Computed values

| Compound | System | Functional | Remark | Result |
|---|---|---|---|---|
| wurtzite AlN with Mg on 8.33% of the cation sites and Sn on 8.33% of the cation sites | stress-free, one quasi-random Al40Mg4Sn4N48 cell, single domain | DFT-r2SCAN | not checked against measurements | stiffness coefficient C11 367 GPa; stiffness coefficient C12 130 GPa; stiffness coefficient C13 104 GPa; stiffness coefficient C33 337 GPa; stiffness coefficient C44 109 GPa |
| polar orthorhombic (space group No. 29) Hf0.5Zr0.5O2 co-substituted with La (3.12% of cation sites) and Y (3.12% of cation sites) plus compensating O-site vacancies (1.56% of O sites) | stress-free, one quasi-random Hf15Zr15LaYO63 cell, single domain, axis 1 the long one and 3 along the polarization as counted from fluorite | DFT-r2SCAN | not checked against measurements | stiffness coefficient C11 353 GPa; stiffness coefficient C22 371 GPa; stiffness coefficient C33 373 GPa; stiffness coefficient C23 121 GPa; stiffness coefficient C13 105 GPa; stiffness coefficient C12 135 GPa |
| wurtzite GaN with Mg on 8.33% of the cation sites and Ti on 8.33% of the cation sites | (0001) film at 0% biaxial strain, one quasi-random Ga40Mg4Ti4N48 cell, single domain | DFT-r2SCAN | not checked against measurements | stiffness coefficient C11 330 GPa; stiffness coefficient C12 132 GPa; stiffness coefficient C13 102 GPa; stiffness coefficient C33 338 GPa; stiffness coefficient C44 88 GPa |
| polar orthorhombic (Pca21) ZrO2 with Ce on 6.25% of the cation sites | (001) film at -2% biaxial strain, one quasi-random Zr30Ce2O64 cell, single domain, axis 1 the long one and 3 along the polarization as counted from fluorite | DFT (LDA) | not checked against measurements | stiffness coefficient C11 443 GPa; stiffness coefficient C22 394 GPa; stiffness coefficient C33 408 GPa; stiffness coefficient C23 155 GPa; stiffness coefficient C13 156 GPa; stiffness coefficient C12 209 GPa |
| Li-Ti co-doped wurtzite AlN with 2.08% Li and 4.17% Ti on the cation sites | stress-free, one quasi-random Al45Ti2LiN48 cell, single domain | r2SCAN+rVV10 | not checked against measurements | stiffness coefficient C11 388 GPa; stiffness coefficient C12 139 GPa; stiffness coefficient C13 111 GPa; stiffness coefficient C33 348 GPa; stiffness coefficient C44 117 GPa |
| w-Al0.67Sc0.33N:Ga with Ga at 16.7% of cation sites | (0001) film at +1% biaxial strain, one quasi-random Al24Sc16Ga8N48 cell, single domain | DFT (LDA) | not checked against measurements | stiffness coefficient C11 298 GPa; stiffness coefficient C12 152 GPa; stiffness coefficient C13 135 GPa; stiffness coefficient C33 176 GPa; stiffness coefficient C44 102 GPa |
| polar orthorhombic (Pca21) Hf0.5Zr0.5O2 with Y on 6.25% of the cation sites and compensating vacancies on 1.56% of the O sites | (001) film at +3% biaxial strain, one quasi-random Hf15Zr15Y2O63 cell, single domain, axis 1 the long one and 3 along the polarization as counted from fluorite | DFT (LDA) | not checked against measurements | stiffness coefficient C11 239 GPa; stiffness coefficient C22 346 GPa; stiffness coefficient C33 325 GPa; stiffness coefficient C23 105 GPa; stiffness coefficient C13 78 GPa; stiffness coefficient C12 67 GPa |
| polar orthorhombic (Pca21) Hf0.5Zr0.5O2 with Sb on 6.25% of the cation sites and compensating vacancies on 1.56% of the O sites | stress-free, one quasi-random Hf15Zr15Sb2O63 cell, single domain, axis 1 the long one and 3 along the polarization as counted from fluorite | r2SCAN+rVV10 | not checked against measurements | stiffness coefficient C11 360 GPa; stiffness coefficient C22 364 GPa; stiffness coefficient C33 359 GPa; stiffness coefficient C23 119 GPa; stiffness coefficient C13 109 GPa; stiffness coefficient C12 143 GPa |
| w-AlN:La with La at 16.7% of cation sites | (0001) film at -3% biaxial strain, one quasi-random Al40La8N48 cell, single domain | DFT-r2SCAN | not checked against measurements | stiffness coefficient C11 316 GPa; stiffness coefficient C12 165 GPa; stiffness coefficient C13 111 GPa; stiffness coefficient C33 350 GPa; stiffness coefficient C44 71 GPa |
| wz-ZnO alloyed with Se at an anion fraction of 4.17% | stress-free, Zn48O46Se2 cell, single domain | DFT-HSE06 | not checked against measurements | stiffness coefficient C11 203 GPa; stiffness coefficient C12 114 GPa; stiffness coefficient C13 99 GPa; stiffness coefficient C33 215 GPa; stiffness coefficient C44 42 GPa |
| polar orthorhombic (space group No. 29) Hf0.5Zr0.5O2 co-substituted with Y (6.25% of cation sites) and Ga (6.25% of cation sites) plus compensating O-site vacancies (3.12% of O sites) | stress-free, one quasi-random Hf14Zr14Y2Ga2O62 cell, single domain, axis 1 the long one and 3 along the polarization as counted from fluorite | DFT-r2SCAN | not checked against measurements | stiffness coefficient C11 324 GPa; stiffness coefficient C22 350 GPa; stiffness coefficient C33 379 GPa; stiffness coefficient C23 126 GPa; stiffness coefficient C13 101 GPa; stiffness coefficient C12 125 GPa |
| ZrO2 in space group Pca2₁ (No. 29) | (011) film at +2% biaxial strain, single domain, axis 1 the long one and 3 along the polarization as counted from fluorite | DFT-r2SCAN | not checked against measurements | stiffness coefficient C11 234 GPa; stiffness coefficient C22 352 GPa; stiffness coefficient C33 357 GPa; stiffness coefficient C23 108 GPa; stiffness coefficient C13 55 GPa; stiffness coefficient C12 82 GPa |